Simulation summary

Ag₂BaInSn in #44 by PBEsol -> D(E) averaged from about 0.2 eV below to about 0.2 eV above E_F 0.511 states/eV per atom, direction-averaged Drude plasma frequency 4.243 eV, mean ρ_0 × λ over crystal directions 20.08 10⁻¹⁶ Ω m²
LuNi₂Si₂ in #139, -2% uniaxial strain along [100] by r²SCAN -> D(E) averaged from about 0.2 eV below to about 0.2 eV above E_F 0.606 states/eV per atom, strain-induced change in total energy 3.547 meV per atom, tension-positive uniaxial stress -3.905 GPa
γ''-NbNi3 in I4/mmm, +0.5% uniaxial strain along [110] by LDA -> D(E) averaged from about 0.2 eV below to about 0.2 eV above E_F 0.410 states/eV per atom, average Fermi velocity 4.128 10⁵ m/s, strain-induced change in total energy 0.275 meV per atom, tension-positive uniaxial stress 1.445 GPa
Al₂C in #164 by HSE06 -> D(E) averaged from about 0.2 eV below to about 0.2 eV above E_F 0.281 states/eV per atom
Ni5ZnSe in P4/mmm by TM (remark: doubtful: the average over energy may be far from the value at the Fermi level itself, and can even change the other way) -> D(E) averaged from about 0.2 eV below to about 0.2 eV above E_F 0.459 states/eV per atom
CuSr₂Zn in #160 by HSE06 -> D(E) averaged from about 0.2 eV below to about 0.2 eV above E_F 0.581 states/eV per atom, average Fermi velocity 6.011 10⁵ m/s
La₃LuS₄ in #65 by LDA -> D(E) averaged from about 0.2 eV below to about 0.2 eV above E_F 0.476 states/eV per atom
ordered InAs₀.₂₅P₀.₇₅ in #221, +2% uniaxial strain along [110] by HSE06 (remark: doubtful: the k-mesh, or the interpolation on it, may be too coarse) -> D(E) averaged from about 0.2 eV below to about 0.2 eV above E_F 0.358 states/eV per atom
NbNi in P4/nmm by r2SCAN+rVV10 -> D(E) averaged from about 0.2 eV below to about 0.2 eV above E_F 0.673 states/eV per atom, average Fermi velocity 3.704 10⁵ m/s
Ni₂YZn₄ in #139 by AM05 -> D(E) averaged from about 0.2 eV below to about 0.2 eV above E_F 0.491 states/eV per atom
InLuSc in #129, on the lattice of LaScIn by HISS -> D(E) averaged from about 0.2 eV below to about 0.2 eV above E_F 0.993 states/eV per atom
WC-type ZrS in P-6m2, -2% biaxial strain in the (10-10) plane by rMS-RPBEl -> D(E) averaged from about 0.2 eV below to about 0.2 eV above E_F 0.093 states/eV per atom, strain-induced change in total energy 12.64 meV per atom, mean in-plane stress (negative in compression) -5.702 GPa